Calculated properties

* HgP$_{2}$ (Pna2$_{1}$), temperature: 300, bands: hse06, carriers: holes, doping: 19: r²SCAN's bands fitted to HSE06's (with spin-orbit coupling) E$_{g}$ of the adopted band structure in HSE06 with spin-orbit interaction 1.95 eV
* TeS2 (P-3m1): HSE06+D3 calculated E$_{g}$ 0.51 eV